Calculated properties

r2SCAN gives In<sub>2</sub>Ta<sub>2</sub>NbS<sub>6</sub> in R32 a formation enthalpy of -1.09 eV atom⁻¹.
r2SCAN predicts that NaClO<sub>2</sub> in C2/c has an E(VB) − E(VB−1) of 0.19 eV.
r2SCAN gives the 99Ru Mössbauer spectrum of Yb<sub>2</sub>Ru<sub>3</sub>Ga<sub>10</sub> in P4/mbm an average isomer shift relative to Ru metal of -0.46 mm/s.
r2SCAN predicts that ScRhSb in F-43m has a Fermi-level DOS projected onto Sc 3d orbitals (per eV per Sc atom) of 0.94, a Fermi-level DOS projected onto Rh 4d orbitals (per eV per Rh atom) of 0.74, a Fermi-level DOS projected onto Sb 5s orbitals (per eV per Sb atom) of 0.020 and a Fermi-level DOS projected onto Sb 5p orbitals (per eV per Sb atom) of 0.72.
r2SCAN gives Na2BiIO6 in P21/c a V<sub>zz</sub>(Na) of -0.83 ×10²¹ V/m², an EFG asymmetry parameter η at the Na site of 0.37, a Na NQCC (absolute value) of 2.07 MHz, a highest pure quadrupole resonance frequency of sodium of 1.06 MHz, a V<sub>zz</sub>(Bi) of -5.89 ×10²¹ V/m² and an EFG asymmetry parameter η at the Bi site of 0.67.
r2SCAN predicts that CmSi2 in I41/amd has a Pugh's ratio B/G of 2.27, a P-wave velocity V<sub>P</sub> of 4.01 km s⁻¹, a transverse acoustic velocity of 2.11 km s⁻¹, a Debye sound velocity v<sub>D</sub> of 2.36 km s⁻¹, a θ<sub>Debye</sub> of 262 K and an amorphous limit of the lattice thermal conductivity of 0.63 W/(m·K).
r2SCAN gives Sc3Pd4Ge2Si2 in Immm a Ge 4p electron count per atom (filled states) of 3.2, a DOS-weighted average of E − E<sub>F</sub> over occupied Ge 4p states of -2.97 eV, a Si 3p electron count per atom (filled states) of 3.0 and a DOS-weighted average of E − E<sub>F</sub> over occupied Si 3p states of -3.79 eV.
r2SCAN gives Ag<sub>2</sub>Au<sub>5</sub>Zn<sub>2</sub>In in P4/mbm a density of states at the Fermi energy including spin-orbit interaction of 0.29 per eV per atom.
r2SCAN predicts that La<sub>3</sub>TeO<sub>7</sub> in Cmcm has a formation enthalpy of -2.92 eV atom⁻¹.
r2SCAN+rVV10 predicts that C26H46Si2 in P-1 has a formation enthalpy of -0.10 eV atom⁻¹.
r2SCAN predicts that RbCuH<sub>2</sub>F<sub>8</sub> in C2/m has a hole effective mass along the b axis of 2.9 m_0 and a hole effective mass at 4° from the c axis of 20 m_0.
r2SCAN predicts that CrCmO4Cl in C2/m has a m<sub>e</sub>* (DOS) of 3.0 m_0, an electron effective density of states (Nc) at room temperature of 1.3e+20 cm^-3, an energy of the next same-spin conduction band above the lowest conduction band of 0.06 eV, an effective mass (holes) of 2.0 m_0, a DOS effective mass m*<sub>DOS</sub> (holes) of 10 m_0 and a hole effective density of states (Nv) at room temperature of 8.1e+20 cm^-3.
r2SCAN predicts that Tc<sub>2</sub>As<sub>3</sub> in P-1 has an average interband ε₂ between 800 and 2500 nm of 22.
r2SCAN shifted to the HSE06 gap predicts that CsFe(CN)<sub>3</sub> in Fm-3m has a direct absorption edge (α = 10 μm⁻¹) of 6.36 eV, a direct contribution to the absorption coefficient at 589 nm of 0.00 per μm and a limiting efficiency of a 0.5-micrometre-thick solar cell based on the direct absorption spectrum of 0.0 %.
r2SCAN gives AlTa<sub>3</sub>S<sub>6</sub> in P6<sub>3</sub>/mcm an interband absorption onset energy of 1.25 eV, a fraction of incident sunlight absorbed by an opaque specimen of 62 %, a visible light transmission (VLT) through a 10 nm film of 36 %, a hyperbolic window width of 0.00 eV and an average interband ε₂ between 800 and 2500 nm of 1.0.
r2SCAN predicts that Rb<sub>2</sub>GeO<sub>2</sub>S in P-1 has a first-neighbor distance r(Ge–O) of 1.71 Å, a first-neighbor distance r(Ge–S) of 2.15 Å and a first-neighbor distance r(Rb–O) of 2.84 Å.
r2SCAN predicts that BaPtIn<sub>6</sub> in P4/mmm has a mean net atomic charge of Ba from Bader analysis of 1.22 e, a mean net atomic charge of Pt from Bader analysis of -1.30 e and a mean net atomic charge of In from Bader analysis of 0.01 e.
r2SCAN gives Zr<sub>4</sub>Rh<sub>3</sub>Pd in Pm a 46 component of the elastic stiffness tensor in Voigt notation of 0.7 GPa.
r2SCAN+U gives LiFe2F6 in P42/mnm a maximum local spin magnetic moment μ<sub>spin</sub> within a sphere of 3.81 Bohr magnetons, a mean spin splitting ⟨ΔE<sub>s</sub>⟩ of the filled bands (topmost 1 eV) of 0.009 eV, a mean spin-splitting energy over the first 1 eV of the unoccupied bands of 0.008 eV and a stabilization energy of the best altermagnetic state over the best competing magnetic state of 16 meV per magnetic atom.
r2SCAN predicts that Ba<sub>6</sub>Sr<sub>3</sub>In in P2<sub>1</sub>/m has an average volume per atom of 58.8 Å^3/atom.
r2SCAN+U gives CsPuSnI<sub>6</sub> in P312 an energy above the ground-state hull of 13 meV atom⁻¹ and a density of 4.29 g/cc.
r2SCAN+U gives 2H-AgFeO2 in P63/mmc a modulus of elasticity in shear of 40.8 GPa, an elastic modulus of 112 GPa, a Poisson ratio of 0.37, a density of 6.51 g/cc, a hydrostatic bulk modulus of 143 GPa and an A<sub>U</sub> of 7.2. In the lab, AgFeO2 (delafossite, R-3m) shows a density of 6.39 g/cm³ (single crystal, Berman balance in toluene).
r2SCAN predicts that La<sub>2</sub>Cu<sub>3</sub>Ga<sub>5</sub> in P-4m2 has an optical reflectivity R at 450 nm of 59 %, an optical reflectivity R at 550 nm of 63 %, an optical reflectivity R at 633 nm of 64 % and an optical reflectivity R at 650 nm of 63 %.
r2SCAN predicts that Ag4Au4Sn in I4/mmm has a DOS(E<sub>F</sub>) of 0.27 per eV per atom.